Computed values

In5P2Sb3(010) surface [Immm], 5.8 Å slab
functional: HSE06
density of states within about 0.2 eV of the Fermi level: 0.457 states/eV per atom

CaPdIn2 [Cmcm], (001) surface, 11.6 Å film
functional: HSE06
density of states within about 0.2 eV of the Fermi level: 0.442 states/eV per atom

BaPdGe2 [R-3m]
functional: OFR2
density of states within about 0.2 eV of the Fermi level: 0.353 states/eV per atom
mean Fermi velocity: 5.573 10⁵ m/s

Ca3Pd2Sn3(010) surface [C2/m], 6.9 Å slab
functional: HSE06
density of states within about 0.2 eV of the Fermi level: 0.432 states/eV per atom

Pt2Pd4In [C2/m]
functional: HSE06
density of states within about 0.2 eV of the Fermi level: 0.519 states/eV per atom

CoPtPdNi(100) surface [I-4m2], 5.6 Å slab
functional: vdW-DF-cx
density of states within about 0.2 eV of the Fermi level: 1.500 states/eV per atom
largest spin moment on one atom: 2.052 μB

SrMgHfPt2(100) surface [I-4m2], 6.5 Å slab
functional: r2SCAN
density of states within about 0.2 eV of the Fermi level: 0.466 states/eV per atom

Sr3Au4Al2(010) surface [C2/m], 9.1 Å slab
functional: HISS
density of states within about 0.2 eV of the Fermi level: 0.392 states/eV per atom

TiNb2Mo3 [P4/mmm]
functional: HSE06
density of states within about 0.2 eV of the Fermi level: 0.943 states/eV per atom

ZrRuRhGa [F-43m], (110) surface, 11.0 Å film
functional: SCAN+rVV10
density of states within about 0.2 eV of the Fermi level: 0.468 states/eV per atom

PdCu2 [I4/mmm], (001) surface, 13.4 Å film
functional: r2SCAN
density of states within about 0.2 eV of the Fermi level: 0.295 states/eV per atom

Y3Pt2Ga4(001) surface [C2/m], 15.4 Å slab
functional: PBEsol
density of states within about 0.2 eV of the Fermi level: 0.561 states/eV per atom

VWPd4(110) surface [P4/mmm], 7.7 Å slab
functional: N12
density of states within about 0.2 eV of the Fermi level: 1.027 states/eV per atom

KRh2P2 [I4/mmm]
functional: r2SCAN
density of states within about 0.2 eV of the Fermi level: 0.293 states/eV per atom

Rh3Co7 [Amm2]
functional: r2SCAN
density of states within about 0.2 eV of the Fermi level: 0.774 states/eV per atom
spin polarisation near the Fermi level: -60.27 %
largest spin moment on one atom: 2.049 μB

BaSr2Ga2Si2 [Immm]
functional: PBEsol
density of states within about 0.2 eV of the Fermi level: 0.395 states/eV per atom
shear modulus (Hill average): 33.31 GPa
Young's modulus (Hill average): 80.54 GPa
Poisson's ratio (Hill average): 0.209
longitudinal speed of sound in a polycrystal: 4.527 km/s
transverse speed of sound in a polycrystal: 2.746 km/s